{"compound": "Ga at the Σ7 (321)[-111] symmetric tilt grain boundary in fcc Al", "system": "substituting on the most open Al site, one solute atom per 1.19 nm²", "method": "DFT-r2SCAN", "remark": "this method missed its lab check", "segregation energy relative to a substitutional site in bulk Al (negative = favorable segregation) [eV]": -0.16}